Calculated properties

tetragonal copper monoxide (CuO) [P4_2/mmc, no. 131], point defect Pb_Cu, 1/16 substitution | DFT-r2SCAN | density of states N(E) averaged over approximately EF ± 0.4 eV 0.509 states/eV per atom
cubic SnRu2Zr [Fm-3m, no. 225], point defect Si_Sn, 1/8 substitution | DFT-PBEsol | density of states N(E) averaged over approximately EF ± 0.4 eV 0.208 states/eV per atom
trigonal VZr6Sb2 [P31m, no. 157], point defect Si_Sb, 1/6 substitution | DFT-r2SCAN | density of states N(E) averaged over approximately EF ± 0.4 eV 0.817 states/eV per atom
monoclinic MoSc5N6 [C2/m, no. 12] | DFT-r2SCAN | density of states N(E) averaged over approximately EF ± 0.4 eV 0.381 states/eV per atom
monoclinic Au6La5Ca [C2/m, no. 12], point defect V_Au^{0} (next to 6 Au, 2 Ca and 6 La), cell size N_atoms = 24 | DFT (LDA) | density of states N(E) averaged over approximately EF ± 0.4 eV 0.946 states/eV per atom
tetragonal Cu2NbZrSi4 [P4mm, no. 99], point defect Cu_Si^{0} (next to 4 Cu and 4 Zr), cell size N_atoms = 32 | DFT-PBEsol | density of states N(E) averaged over approximately EF ± 0.4 eV 0.352 states/eV per atom
trigonal Al3AgLa3Ge2 [P31m, no. 157], point defect V_Ge^{0}, cell size N_atoms = 27 | rMS-RPBEl | density of states N(E) averaged over approximately EF ± 0.4 eV 0.493 states/eV per atom
tetragonal Rh2FeS4 [I4_1/amd, no. 141], point defect Br_S, 1/16 substitution | DFT-r2SCAN (remark: doubtful) | density of states N(E) averaged over approximately EF ± 0.4 eV 0.485 states/eV per atom | spin polarization around the Fermi energy -12.57 % | net spin magnetization integrated over the cell 4.643 Bohr magnetons | maximum local spin moment 2.458 Bohr magnetons
L12-ordered PtFe3, point defect Sn_Fe, 1/24 substitution | vdW-DF2 (remark: doubtful: the cells may differ in a second way, such as a distortion that only some of them made, so their differences needn't come from the stated change) | density of states N(E) averaged over approximately EF ± 0.4 eV 1.194 states/eV per atom | spin polarization around the Fermi energy -32.94 % | net spin magnetization integrated over the cell 61.13 Bohr magnetons | maximum local spin moment 2.701 Bohr magnetons
tetragonal InPd6Zr [P4/mmm, no. 123], point defect Sc_Zr, 1/4 substitution | DFT-PBEsol (remark: doubtful: the average over energy may be far from the value at the Fermi level itself, and can even change the other way) | density of states N(E) averaged over approximately EF ± 0.4 eV 0.544 states/eV per atom
orthorhombic Sn4IrPd3La2 [C222, no. 21] | GAM | density of states N(E) averaged over approximately EF ± 0.4 eV 0.717 states/eV per atom
tetragonal InAu2Ni [P4/mmm, no. 123], point defect V_Ni^{0}, cell size N_atoms = 32 | DFT-r2SCAN | density of states N(E) averaged over approximately EF ± 0.4 eV 0.435 states/eV per atom
hexagonal CoMnGe [P6_3/mmc, no. 194], point defect Ir_Ge, 1/12 substitution | DFT-r2SCAN | density of states N(E) averaged over approximately EF ± 0.4 eV 0.622 states/eV per atom | spin polarization around the Fermi energy -2.42 % | net spin magnetization integrated over the cell 45.62 Bohr magnetons | maximum local spin moment 3.408 Bohr magnetons
RuPd2Ni3GeSi2 [Amm2] | DFT-HSE06 | density of states N(E) averaged over approximately EF ± 0.4 eV 0.310 states/eV per atom
monoclinic GaHf4N2 [P2_1/m, no. 11], point defect V_Ga^{0}, cell size N_atoms = 28 | DFT-PBEsol (remark: doubtful: it relaxed to a cell whose proportions differ from the given one's by over 8%) | density of states N(E) averaged over approximately EF ± 0.4 eV 0.353 states/eV per atom
CrRh8 [I4/mmm], neutral Cr-on-Rh antisite (next to 2 Cr and 10 Rh), 27-atom cell | DFT-PBEsol | density of states N(E) averaged over approximately EF ± 0.4 eV 1.075 states/eV per atom | net spin magnetization integrated over the cell 0.053 Bohr magnetons | maximum local spin moment 0.061 Bohr magnetons